Calculated properties

r2SCAN+rVV10 run on Be₂InTaN₄ [I4̄2m, #121] finished: magnetic moment = 0.0 μB per atom
hybrid DFT (HSE06) run on ErGaS₃ [Ama2, #40] (remark: 4f levels left out) finished: computed least direct gap = 2.88 eV, computed band gap with spin-orbit coupling = 2.86 eV
DFT (r2SCAN) run on KSbTe3O12·H2O [P1] finished: volume = 13 Å³ per atom
r2SCAN+U+rVV10 run on Cu6GaO8 [Immm] finished: density = 5.26 g/cm³, energy above competing phases = 117 meV/atom
r2SCAN+rVV10 run on Nb₂O₅ (niobium(V) oxide) [Pmmn, #59], (001) slab finished: ionization energy = 9.0 eV; vs experiment: Nb2O5 (phase not stated): ionisation energy = 7.79 eV
r2SCAN+U run on Mg₁₅TiV₄O₂₀ [P1̄, #2] finished: bulk modulus = 170 GPa
DFT (r2SCAN) run on Ni₃Ga₃Al [Ia3̄d, #230] finished: volume = 13 Å³ per atom
DFT (r2SCAN) run on (112̄0)-oriented Ir₃Si₂ surface [P3̄m1, #164] finished: surface energy = 2.3 J/m²